Calculated properties

Nb4VN5 (P-6m2), H substituting for N (site 2 of 3), 1 in 20
functional: r2SCAN+D3(BJ)
substitutional energy: 4.82 eV

CrMnRh6 (P-6m2), neutral B interstitial, 24-atom cell, from the pure elements
functional: GGA-PBEsol
remark: doubtful
defect formation enthalpy ΔH_f: 0.96 eV

Sn-Cu-Ag compound Sn₃Cu₂Ag (R3̄c)
functional: HSE
average volume per atom: 20.4 Å3/atom

ordered Mg₀.₅Zn₀.₅S₀.₇₅Te₀.₂₅ (P3m1), neutral Zn self-interstitial (Znᵢ), 32-atom supercell, elemental reference states
functional: HSE
remark: doubtful: it includes the strain energy of another functional's geometry
defect formation enthalpy ΔH_f: 2.49 eV

ordered NbW₀.₅Mo₀.₅Si₄ (Cmm2), neutral missing Si atom (v(Si)) (next to 4 Nb, 5 Si and 1 W), 36-atom supercell, elemental reference states
functional: GGA-PBEsol
defect formation enthalpy ΔH_f: 3.38 eV

Ta5S8, Nb substituting for Ta (site 1 of 3) in a sheet, 1 in 10
functional: GGA-PBEsol
work function φ: 5.81 eV

YZn₂Ge₂ (yttrium zinc germanide) (Cmcm), (001) surface, thickness t = 7.9 Å
functional: rev-vdW-DF2
D(E) averaged from about 0.2 eV below to about 0.2 eV above E_F: 0.432 states/eV per atom

MgRuRhSi (F-43m), Ge substituting for Si, 1 in 8
functional: rev-vdW-DF2
D(E) averaged from about 0.4 eV below to about 0.4 eV above E_F: 0.379 states/eV per atom

Mg-Pd compound MgPd₂ (Pnma), (100) surface, thickness t = 10.9 Å
functional: HSE
work function φ: 4.34 eV

HfTiCrSi₂ (hafnium titanium chromium silicide) (Cmmm)
functional: HSE
average volume per atom: 14.9 Å3/atom

Cd3ZnS2Te2 (P3m1), (11-20) surface, 8.5 Å film
functional: PBEsol+D3(BJ)
ionization energy: 5.63 eV

Ir-Co-Ni compound IrCo₄Ni₃ (P3m1)
functional: HSE
remark: doubtful: it includes the strain energy of another functional's geometry
ΔH_f: -0.05 eV per atom